DFT results

According to r2SCAN with HSE06 band edges, V(O) in BiScO4 (Cmmm, orthorhombic) (4g (0.31, 0, 0)) (remark: further charges may be stable) has a double donor level (+1/+2) above Ev of 1.21 eV, a double donor level (+1/+2) below Ec of 0.54 eV, a donor level (0/+1) above Ev of 1.31 eV and a donor ionization energy (0/+1) of 0.43 eV. According to r2SCAN+rVV10 with HSE06 band edges, La on Sr's site in SrCa3Te4 (Cmmm) has a donor level (0/+1) above Ev of 2.25 eV and a donor ionization energy (0/+1) of 0.06 eV. According to PBE0, the Mg(Al)-Ge(Al) complex in sapphire (aluminium oxide) (remark: some electrons of Ge_Al–Mg_Al(-3) may be the host's own) has a triple acceptor level (−3/−2) above Ev of 8.46 eV. According to HSE06, Fe(Cu) in CuAl3As2Se2 (P-4m2, tetragonal) has a donor level (0/+1) above Ev of 1.41 eV and a donor ionization energy (0/+1) of 0.62 eV. At the r2SCAN with HSE06 band edges level, V(Ni) in SrNiF6 (R-3m, rhombohedral) (remark: further charges may be stable) shows a donor level (0/+1) above Ev of 1.83 eV, a donor ionization energy (0/+1) of 2.11 eV, an acceptor ionization energy (−1/0) of 2.56 eV, an acceptor level (−1/0) below Ec of 1.38 eV, a double acceptor level (−2/−1) above Ev of 2.90 eV and a double acceptor level (−2/−1) below Ec of 1.03 eV. At the r2SCAN with HSE06 band edges level, S(O) in AgMoO2(PO4) (P21/c, monoclinic) (at (0.04, 0.16, 0.76) on a 4e lattice site) shows a transition level (+3/+4) above Ev of 0.38 eV, a transition level (+3/+4) below Ec of 2.98 eV, a donor level (0/+1) above Ev of 1.12 eV and a donor ionization energy (0/+1) of 2.23 eV. At the r2SCAN with HSE06 band edges level, C(N) in Hf2ON2 (I4/mmm, tetragonal) shows a double donor level (+1/+2) above Ev of 0.11 eV, a double donor level (+1/+2) below Ec of 2.91 eV, a donor level (0/+1) above Ev of 0.52 eV, a donor ionization energy (0/+1) of 2.51 eV, an acceptor ionization energy (−1/0) of 1.06 eV and an acceptor level (−1/0) below Ec of 1.96 eV. According to HSE06, B on C's site in 10H-SiC (P3m1) (site 1a at 0 0 0.48) has a donor level (0/+1) above Ev of 0.10 eV, a donor ionization energy (0/+1) of 2.80 eV, an acceptor ionization energy (−1/0) of 0.93 eV and an acceptor level (−1/0) below Ec of 1.97 eV. When SiC (phase not stated) is measured, the defect level above the valence band is 0.39 eV (for B, acceptor, thermal activation energy, Hall measurement) and the defect level above the valence band is 0.35 eV (for B, shallow boron acceptor).